Computed values

Task: estimate the ωB97M-V//ωB97X-D3(BJ) result for the gas-phase ion-pair formation e⁻ + SnMeBr → SnMe⁺ + Br⁻ + e⁻ (remark: not checked against measurements).
Answer: thermochemical threshold at 0 K 6.86 eV

Q: What does r²SCAN+rVV10 give for a surface F atom (bonded to 2 Al; 0.2 Å above the adsorbate-free surface's top heavy atom) beside reacted BCl3 (split into BCl2 (on O) and Cl (on Al)) on a-Al2O3 with F coverage of 7.2 nm⁻² (surface coverage 0.90 nm⁻²) (remark: one small patch, and a learned potential made the glass; the surface is metastable, as it has a lower form; other products may be lower)?
A: The d_min(F–Al) is 1.81 Å and the longest F–Al bond is 1.90 Å.

Q: What does LDA on PBEsol geometries give for randomly placed Zr vacancies in Al3Zr [I4/mmm] (D023 structure, 5.8 per 100 lattice sites, or 23% of the Zr sites)?
A: The DOS at E_F is 0.34 states/(eV atom).

Q: What does r²SCAN ΔSCF on r²SCAN+rVV10 geometries give for a surface Si atom (bonded to 3 Si, and to Zr of the adsorbate; 0.2 Å below the adsorbate-free surface's top heavy atom; one of 2 alike) beside intact adsorbed ZrCl4 on bare Si(100), with buckled dimers (p(2×2)) (coverage 0.85 per nm²) (remark: its lab check passed, but had no case like this; partly dissociated, with a bond stretched by over 18%; at best metastable, as a reacted form is lower)?
A: The binding energy E_b of the silicon 2p3/2 level with respect to the vacuum level of the surface without adsorbates (calibrated to one measured line) is 103.52 eV, the Si 2p3/2 CLS relative to the substrate component is -0.73 eV, the Si 2p3/2 initial-state shift vs. the substrate line is -0.60 eV and the relaxation contribution to the Si 2p3/2 chemical shift with respect to the substrate peak is -0.13 eV.

Task: estimate the ωB97M-V/SMD//B3LYP-D4 result for the transition state in the aqueous cleavage of the Si-H bond of Si(SiH3)(SnH3)(OH)-H (a cluster model of SiGeSn) by water (3 further explicit waters, in pure water, direct path with no adduct; at this point: Si-O forms, Si-H breaks and 3 H transfers).
Answer: bond order (Wiberg) of the Si–H linkage to the departing fragment 0.45, IAO charge on the central Si atom 0.90 e, partial charge on the leaving hydrogen from intrinsic atomic orbital analysis -0.29 e and Wiberg bond order of the Si–O bond being formed 0.68

Task: estimate the ωB97X-D3(BJ) result for the transition state of the gas-phase addition RuOF4 + CH3OH → Ru(CH3O)(OH)F4 (triplet path) (remark: spin-contaminated).
Answer: imaginary frequency magnitude 1202 cm-1, total Hirshfeld charge of the reactant 1 fragment -0.09 e and net unpaired spin population on the atoms from the first reactant 1.93

Q: What does r²SCAN+rVV10 give for the reaction Si-CH3 + H2 → Si-H + CH4 of one molecule with one Si-CH3 bond in organosilicate glass (SiCOH) with two methyl groups to three Si (modelled as Si27C18O45H54) (at one 1.83 Å bond picked as typical, with the attacked Si bonded to 3 O and 1 C, and the leaving C to 3 H and 1 Si at angles of 109°, 111° and 112° to the bond) (remark: barely checked against measurements; the glass is a bond-switching model; other bonds change too; probably about 0.2 eV too low, to judge by coupled cluster on molecules)?
A: The transition-state energy relative to the gas-phase molecule and pristine glass is 2.97 eV and the activation energy relative to the molecule's lowest-energy state next to the bond is 3.01 eV.

Q: What does RPBE on rescaled rev-vdW-DF2 geometries give for substitutional Ir at a site 2.1 Å below the Mo(110) surface (remark: the same calculation in rev-vdW-DF2 missed its lab check on pure metals)?
A: The substitution energy of Ir for Mo relative to bulk Ir and bulk Mo is 0.38 eV and the seg. energy (ref. like site at depth 4.4 Å, negative favors this site) is 0.06 eV.